Computed values

Calculations on In6AsSb5 (P4mm) with HISS yield a mean density of states in a window of roughly ±0.4 eV centred on EF of 0.333 states/eV per atom.
With r2SCAN+SOC, we obtain for the Ti-V-W compound TiV5W2 (I4/mmm) a mean density of states in a window of roughly ±0.4 eV centred on EF of 1.353 states/eV per atom.
With HISS, we obtain for Ca2Ni3AlSi4 (calcium nickel aluminum silicide) (P-4m2) a mean density of states in a window of roughly ±0.4 eV centred on EF of 0.304 states/eV per atom.
With r2SCAN, we obtain for the Ni-Au-Ag compound Ni4Au2Ag3 (C2/m) a magnetic moment per atom of 0.19 Bohr magnetons per atom.
With HSE12s, we obtain for a (100)-oriented surface of CaCo2B2N (I4/mmm) (5.1 Å thick film) a magnetic moment per atom of 0.60 Bohr magnetons per atom.
Calculations on a bismuth dopant on a tin site in Ta-Sn compound TaSn2 (P3112) (1 in every 18 substituted) with HISS yield a mean density of states in a window of roughly ±0.4 eV centred on EF of 0.320 states/eV per atom.
Calculations on a zirconium dopant on a scandium site (site 3 of 3) in Sc3In3Al2N8 (scandium indium aluminum nitride) (C2) (1 in every 6 substituted) with HSE06 yield a calculated largest eigenvalue gap in the neighborhood of the Fermi level of 2.959 eV and a calculated E_LUMO − E_HOMO of 0.000 eV.
Calculations on a bismuth dopant on a tin site in GeSi3C3Sn (Pm) (1 in every 4 substituted) with HSE06 yield a mean density of states in a window of roughly ±0.4 eV centred on EF of 0.051 states/eV per atom.
With optPBE-vdW, we obtain for an isolated sheet of Zr3TaTe8 (zirconium tantalum telluride) (R-3m) (1-layer) (remark: doubtful) a work function φ of 4.83 eV.
Calculations on the neutral bismuth vacancy in Ca-Sn-Bi compound Ca2SnBi4 (I4/mmm) (supercell size: 28 atoms) with SOGGA yield a mean density of states in a window of roughly ±0.4 eV centred on EF of 0.493 states/eV per atom.
With r2SCAN, we obtain for a neutral Al vacancy (next to 5 Ag and 7 Al) in Ag3Al5 (P2/m) (32-atom cell) a mean density of states in a window of roughly ±0.4 eV centred on EF of 0.315 states/eV per atom.
Calculations on a (110)-oriented surface of La2AuGe (lanthanum gold germanide) (P4/mmm) (10.3 Å thick film) with r2SCAN+SOC yield a work function φ of 3.36 eV.
With PBEsol, we obtain for a neutral iron-on-hafnium antisite (site 1 of 2) in Hf-Fe-Pt compound Hf3FePt12 (P4/mmm) (32-atom supercell, referenced to the pure elements) a formation enthalpy of 3.80 eV.
Calculations on a bismuth dopant on a niobium site in fergusonite gadolinium orthoniobate (1 in every 4 substituted) with PBEsol yield a lattice parameter a of 7.142 Å, a b of 11.06 Å, a lattice constant c of 5.139 Å, a ⟨dNN⟩ (dopant site, 4-fold coordination) of 2.033 Å and a ΔV/V (per-atom volumes) of 2.010 %.
With r2SCAN, we obtain for an isolated sheet of Nb2MoS6 (niobium molybdenum sulfide) a mean density of states in a window of roughly ±0.4 eV centred on EF of 0.594 states/eV per atom.
Calculations on a neutral palladium-on-iron antisite (next to 10 Ni and 2 Pt) in Fe-Pt-Pd-Ni compound Fe3PtPdNi7 (Pmm2) (48-atom supercell, referenced to the pure elements) with BEEF-vdW (remark: doubtful: it includes the strain energy of another functional's geometry) yield a formation enthalpy of 0.61 eV.
With SevenNet-l3i5+D3(BJ) (machine-learned potential), we obtain for Ca12Sn2SiGeO4 (Pmm2) a transverse elastic wave velocity in the polycrystal of 3.361 km/s and a θD from elastic constants of 402.3 K.
With PBEsol, we obtain for the W-Pt compound W3Pt (Pm-3n) an average volume per atom of 15.5 Å3/atom.
With r2SCAN, we obtain for the neutral germanium vacancy in LaZn2GaGe (lanthanum zinc gallium germanide) (P4/nmm) (supercell size: 40 atoms) an average nearest-neighbor outward relaxation at the defect site of -0.289 Å and a maximum host-atom displacement Δr_max of 0.299 Å.
With r2SCAN, we obtain for HfTiNi2Si2 (hafnium titanium nickel silicide) (Pmn21) a lattice parameter a of 3.711 Å, a b of 6.265 Å, a lattice constant c of 7.076 Å, a crystallographic density Dx of 8.074 g/cc, a nearest-neighbor distance averaged over all atoms of 2.419 Å and a shortest nearest-neighbor distance of 2.301 Å.
With PBEsol, we obtain for BaSrPBr (R3m) an E_form of -1.64 eV atom⁻¹.
Calculations on a mercury dopant on an indium site in MgAg2InF7 weberite (1 in every 4 substituted) with r2SCANh yield a calculated largest eigenvalue gap in the neighborhood of the Fermi level of 1.998 eV, a calculated E_LUMO − E_HOMO of 0.726 eV, a net magnetic moment of the simulation cell (spin only) of 1 Bohr magnetons and a highest spin moment of any atom of 0.564 Bohr magnetons.
With r2SCAN, we obtain for the (001) surface of PtCu5 (P2/m) (18.7 Å film) a mean density of states in a window of roughly ±0.2 eV centred on EF of 0.335 states/eV per atom.
With r2SCAN, we obtain for TiSiGe (Fdd2) a mean density of states in a window of roughly ±0.4 eV centred on EF of 0.349 states/eV per atom.